* Hf-Ru-Zn compound Hf5Ru6Zn [Immm, orthorhombic], 99Ru Mössbauer spectroscopy: r2SCAN meta-GGA mean IS (vs. metallic Ru) -0.18 mm/s
* V-Ru-In compound V5Ru6In [Immm, orthorhombic], 99Ru Mössbauer spectroscopy: r2SCAN meta-GGA mean IS (vs. metallic Ru) -0.08 mm/s
* V-Ru-Pt compound V4Ru3Pt2 [C2/m, monoclinic], 99Ru Mössbauer spectroscopy: r2SCAN meta-GGA mean IS (vs. metallic Ru) 0.00 mm/s
* FeRu4Al5 [P4/mmm], 99Ru Mössbauer spectrum: r2SCAN meta-GGA mean IS (vs. metallic Ru) -0.40 mm/s
* Sr11Ru4O24 (strontium ruthenium oxide) [I4_1/a, tetragonal], 99Ru Mössbauer spectroscopy: r2SCAN meta-GGA mean IS (vs. metallic Ru) 0.47 mm/s
* ScZr2Ru5Si2 (scandium zirconium ruthenium silicide) [P4/mbm, tetragonal], 99Ru Mössbauer spectroscopy: r2SCAN meta-GGA mean IS (vs. metallic Ru) -0.27 mm/s
* U4Ru7Ge6 (uranium ruthenium germanide) [Im-3m, cubic], 99Ru Mössbauer spectroscopy: r2SCAN meta-GGA mean IS (vs. metallic Ru) -0.26 mm/s
* Zr4Ru7Ge6 (zirconium ruthenium germanide) [Im-3m, cubic], 99Ru Mössbauer spectroscopy: r2SCAN meta-GGA mean IS (vs. metallic Ru) -0.29 mm/s
* Sc-W-Ru compound Sc2WRu3 [Cmmm, orthorhombic], 99Ru Mössbauer spectroscopy: r2SCAN meta-GGA mean IS (vs. metallic Ru) -0.06 mm/s
* Tb2Ru3Ge5 [Ibam], 99Ru Mössbauer spectrum: r2SCAN meta-GGA mean IS (vs. metallic Ru) -0.44 mm/s
* Ru-Ir compound Ru3Ir5 [Cmmm, orthorhombic], 99Ru Mössbauer spectroscopy: r2SCAN meta-GGA mean IS (vs. metallic Ru) -0.15 mm/s
* Sc-Ru-Rh compound Sc4Ru3Rh [I4/mmm, tetragonal], 99Ru Mössbauer spectroscopy: r2SCAN meta-GGA mean IS (vs. metallic Ru) -0.13 mm/s
* MgTa2Ru5B2 (magnesium tantalum ruthenium boride) [P4/mbm, tetragonal], 99Ru Mössbauer spectroscopy: r2SCAN meta-GGA mean IS (vs. metallic Ru) -0.19 mm/s
* Ti-Ta-Ru compound Ti5TaRu4 [P4/mmm, tetragonal], 99Ru Mössbauer spectroscopy: r2SCAN meta-GGA mean IS (vs. metallic Ru) 0.04 mm/s
* Ti6CrRu5 [Immm], 99Ru Mössbauer spectrum: r2SCAN meta-GGA mean IS (vs. metallic Ru) 0.06 mm/s
* TiRu4Si3 (titanium ruthenium silicide) [Pmmm, orthorhombic], 99Ru Mössbauer spectroscopy: r2SCAN meta-GGA mean IS (vs. metallic Ru) -0.38 mm/s
* Ta-Ru compound Ta2Ru3 [I4/mmm, tetragonal], 99Ru Mössbauer spectroscopy: r2SCAN meta-GGA mean IS (vs. metallic Ru) -0.12 mm/s
* Ru5Nb2SiB2 [P4/mbm, tetragonal], 99Ru Mössbauer spectroscopy: r2SCAN meta-GGA mean IS (vs. metallic Ru) -0.20 mm/s
* Ti-V-Ru compound TiV2Ru3 [P4/mmm, tetragonal], 99Ru Mössbauer spectroscopy: r2SCAN meta-GGA mean IS (vs. metallic Ru) 0.06 mm/s
* Y2CoRu3Si4 (yttrium cobalt ruthenium silicide) [P-4m2, tetragonal], 99Ru Mössbauer spectroscopy: r2SCAN meta-GGA mean IS (vs. metallic Ru) -0.24 mm/s
* Zr4Ru7As6 (zirconium ruthenium arsenide) [Im-3m, cubic], 99Ru Mössbauer spectroscopy: r2SCAN meta-GGA mean IS (vs. metallic Ru) -0.46 mm/s
* Sc-Ru-Zn compound Sc6Ru5Zn [Immm, orthorhombic], 99Ru Mössbauer spectroscopy: r2SCAN meta-GGA mean IS (vs. metallic Ru) -0.10 mm/s
* RuAs3O9 [P-1, triclinic], 99Ru Mössbauer spectroscopy: r2SCAN meta-GGA mean IS (vs. metallic Ru) -0.62 mm/s
* Zr-Ru-In compound Zr3Ru4In [R-3m, rhombohedral], 99Ru Mössbauer spectroscopy: r2SCAN meta-GGA mean IS (vs. metallic Ru) -0.26 mm/s
* VRu2Ir [Ama2], 99Ru Mössbauer spectrum: r2SCAN meta-GGA mean IS (vs. metallic Ru) 0.02 mm/s
* Y4Ru7Ge6 [Im-3m], 99Ru Mössbauer spectrum: r2SCAN meta-GGA mean IS (vs. metallic Ru) -0.34 mm/s
* Ru5W2SiB2 [P4/mbm, tetragonal], 99Ru Mössbauer spectroscopy: r2SCAN meta-GGA mean IS (vs. metallic Ru) -0.20 mm/s
* tetragonal Ru2Si3 [P-4c2], 99Ru Mössbauer spectrum: r2SCAN meta-GGA mean IS (vs. metallic Ru) -0.35 mm/s
* Ba2Ru3O10H [P2_12_12_1, orthorhombic], 99Ru Mössbauer spectroscopy: r2SCAN meta-GGA mean IS (vs. metallic Ru) 0.04 mm/s
* Sr3CaRu2O9 (strontium calcium ruthenium oxide) [P2_1/c, monoclinic], 99Ru Mössbauer spectroscopy: r2SCAN meta-GGA mean IS (vs. metallic Ru) 0.07 mm/s
* C14 Laves phase Ru2Tm, 99Ru Mössbauer spectroscopy: r2SCAN meta-GGA mean IS (vs. metallic Ru) 0.16 mm/s
* Cr-Ru-Ga compound CrRu6Ga5 [Cmmm, orthorhombic], 99Ru Mössbauer spectroscopy: r2SCAN meta-GGA mean IS (vs. metallic Ru) -0.50 mm/s